Calculated properties

| Compound | Symmetry | Functional | Result |
|---|---|---|---|
| Cu2InO4 | I41/a | DFT-r2SCAN | u_rms of Cu along c at 298 K 0.061 Å; root-mean-square displacement of copper perpendicular to the c axis at 298 K 0.067 Å; u_rms of In along c at 298 K 0.075 Å; root-mean-square displacement of indium perpendicular to the c axis at 298 K 0.066 Å; u_rms of O along c at 298 K 0.070 Å; root-mean-square displacement of oxygen perpendicular to the c axis at 298 K 0.078 Å |
| NaPr2(SO4)2F3 | C2/c | DFT-r2SCAN | RMS atomic displacement (F, a axis, 298 K) 0.098 Å; rms vibrational amplitude of F in the b direction at 298 K 0.111 Å; u_rms of F along c at 298 K 0.103 Å |
| YOS | Cmce | DFT-r2SCAN | RMS atomic displacement (S, a axis, 298 K) 0.090 Å; rms vibrational amplitude of S in the b direction at 298 K 0.095 Å; u_rms of S along c at 298 K 0.095 Å |
| CdGaAsS | R3m | DFT-r2SCAN | u_rms of S along c at 298 K 0.093 Å; root-mean-square displacement of sulfur perpendicular to the c axis at 298 K 0.110 Å |
| potassium trifluoroberyllate | P212121 | DFT-r2SCAN | RMS atomic displacement (F, a axis, 298 K) 0.137 Å; rms vibrational amplitude of F in the b direction at 298 K 0.165 Å; u_rms of F along c at 298 K 0.182 Å |
| Bi10Te3 | R-3m | r2SCAN+rVV10 | u_rms of Bi along c at 298 K 0.137 Å; root-mean-square displacement of bismuth perpendicular to the c axis at 298 K 0.120 Å; u_rms of Te along c at 298 K 0.115 Å; root-mean-square displacement of tellurium perpendicular to the c axis at 298 K 0.105 Å |
| SrAl2SiO3N2 | P212121 | DFT-r2SCAN | RMS atomic displacement (Sr, a axis, 298 K) 0.093 Å; rms vibrational amplitude of Sr in the b direction at 298 K 0.089 Å; u_rms of Sr along c at 298 K 0.090 Å; RMS atomic displacement (Al, a axis, 298 K) 0.063 Å; rms vibrational amplitude of Al in the b direction at 298 K 0.062 Å; u_rms of Al along c at 298 K 0.067 Å |
| NiGaAlO4 | Imma | r2SCAN+U | RMS atomic displacement (Ni, a axis, 298 K) 0.057 Å; rms vibrational amplitude of Ni in the b direction at 298 K 0.058 Å; u_rms of Ni along c at 298 K 0.058 Å; RMS atomic displacement (Ga, a axis, 298 K) 0.057 Å; rms vibrational amplitude of Ga in the b direction at 298 K 0.056 Å; u_rms of Ga along c at 298 K 0.055 Å |
| sodium tetrachlorocobaltate | Pnma | r2SCAN+U | RMS atomic displacement (Na, a axis, 298 K) 0.182 Å; rms vibrational amplitude of Na in the b direction at 298 K 0.175 Å; u_rms of Na along c at 298 K 0.169 Å; RMS atomic displacement (Co, a axis, 298 K) 0.158 Å; rms vibrational amplitude of Co in the b direction at 298 K 0.158 Å; u_rms of Co along c at 298 K 0.129 Å |
| Rb2P3 | Fmmm | r2SCAN+rVV10 | RMS atomic displacement (Rb, a axis, 298 K) 0.158 Å; rms vibrational amplitude of Rb in the b direction at 298 K 0.145 Å; u_rms of Rb along c at 298 K 0.163 Å; RMS atomic displacement (P, a axis, 298 K) 0.125 Å; rms vibrational amplitude of P in the b direction at 298 K 0.196 Å; u_rms of P along c at 298 K 0.134 Å |
| CaIr2Ge2 | I4/mmm | DFT-r2SCAN | u_rms of Ca along c at 298 K 0.091 Å; root-mean-square displacement of calcium perpendicular to the c axis at 298 K 0.089 Å; u_rms of Ir along c at 298 K 0.076 Å; root-mean-square displacement of iridium perpendicular to the c axis at 298 K 0.060 Å; u_rms of Ge along c at 298 K 0.070 Å; root-mean-square displacement of germanium perpendicular to the c axis at 298 K 0.068 Å |
| K2GeF6 | P63mc | DFT-r2SCAN | u_rms of K along c at 298 K 0.147 Å; root-mean-square displacement of potassium perpendicular to the c axis at 298 K 0.137 Å; u_rms of Ge along c at 298 K 0.113 Å; root-mean-square displacement of germanium perpendicular to the c axis at 298 K 0.107 Å; u_rms of F along c at 298 K 0.156 Å; root-mean-square displacement of fluorine perpendicular to the c axis at 298 K 0.151 Å |
| Ca2ZrTiSi2O10 | P-1 | DFT-r2SCAN | RMS atomic displacement (O, a axis, 298 K) 0.080 Å; rms vibrational amplitude of O in the b direction at 298 K 0.078 Å; u_rms of O along c at 298 K 0.087 Å |
| Ba4Mg(CN2)4F2 | P21/c | DFT-r2SCAN | RMS atomic displacement (Ba, a axis, 298 K) 0.094 Å; rms vibrational amplitude of Ba in the b direction at 298 K 0.099 Å; u_rms of Ba along c at 298 K 0.099 Å; RMS atomic displacement (Mg, a axis, 298 K) 0.099 Å; rms vibrational amplitude of Mg in the b direction at 298 K 0.094 Å; u_rms of Mg along c at 298 K 0.093 Å |
| Sr3TiV2O9 | C2 | r2SCAN+U | RMS atomic displacement (Sr, a axis, 298 K) 0.079 Å; rms vibrational amplitude of Sr in the b direction at 298 K 0.079 Å; u_rms of Sr along c at 298 K 0.079 Å; RMS atomic displacement (Ti, a axis, 298 K) 0.059 Å; rms vibrational amplitude of Ti in the b direction at 298 K 0.058 Å; u_rms of Ti along c at 298 K 0.059 Å |
| ZrCuSiAs-type LaMnAsO | - | DFT-r2SCAN | u_rms of O along c at 298 K 0.095 Å; root-mean-square displacement of oxygen perpendicular to the c axis at 298 K 0.079 Å |
| C2H3K2O5P | P21/c | r2SCAN+rVV10 | RMS atomic displacement (C, a axis, 298 K) 0.114 Å; rms vibrational amplitude of C in the b direction at 298 K 0.117 Å; u_rms of C along c at 298 K 0.124 Å; RMS atomic displacement (P, a axis, 298 K) 0.103 Å; rms vibrational amplitude of P in the b direction at 298 K 0.109 Å; u_rms of P along c at 298 K 0.121 Å |
| SrMgCr(PO4)2 | P-1 | r2SCAN+U | RMS atomic displacement (Cr, a axis, 298 K) 0.078 Å; rms vibrational amplitude of Cr in the b direction at 298 K 0.078 Å; u_rms of Cr along c at 298 K 0.074 Å; RMS atomic displacement (P, a axis, 298 K) 0.069 Å; rms vibrational amplitude of P in the b direction at 298 K 0.066 Å; u_rms of P along c at 298 K 0.073 Å |
| SrHfGeO5 | C2/c | DFT-r2SCAN | RMS atomic displacement (Ge, a axis, 298 K) 0.064 Å; rms vibrational amplitude of Ge in the b direction at 298 K 0.061 Å; u_rms of Ge along c at 298 K 0.072 Å; RMS atomic displacement (O, a axis, 298 K) 0.095 Å; rms vibrational amplitude of O in the b direction at 298 K 0.082 Å; u_rms of O along c at 298 K 0.096 Å |
| YPtGa | Pnma | DFT-r2SCAN | RMS atomic displacement (Ga, a axis, 298 K) 0.105 Å; rms vibrational amplitude of Ga in the b direction at 298 K 0.081 Å; u_rms of Ga along c at 298 K 0.082 Å |
| Na3GdBr6 | P21/c | r2SCAN+rVV10 | RMS atomic displacement (Br, a axis, 298 K) 0.174 Å; rms vibrational amplitude of Br in the b direction at 298 K 0.164 Å; u_rms of Br along c at 298 K 0.181 Å |
| Y3Pd | Pnma | DFT-r2SCAN | RMS atomic displacement (Y, a axis, 298 K) 0.102 Å; rms vibrational amplitude of Y in the b direction at 298 K 0.109 Å; u_rms of Y along c at 298 K 0.107 Å; RMS atomic displacement (Pd, a axis, 298 K) 0.096 Å; rms vibrational amplitude of Pd in the b direction at 298 K 0.134 Å; u_rms of Pd along c at 298 K 0.121 Å |
| KNOF2 | Pnma | DFT-r2SCAN | RMS atomic displacement (K, a axis, 298 K) 0.165 Å; rms vibrational amplitude of K in the b direction at 298 K 0.144 Å; u_rms of K along c at 298 K 0.166 Å; RMS atomic displacement (N, a axis, 298 K) 0.168 Å; rms vibrational amplitude of N in the b direction at 298 K 0.166 Å; u_rms of N along c at 298 K 0.184 Å |
| KP4N7 | Pnma | DFT-r2SCAN | RMS atomic displacement (N, a axis, 298 K) 0.078 Å; rms vibrational amplitude of N in the b direction at 298 K 0.073 Å; u_rms of N along c at 298 K 0.074 Å |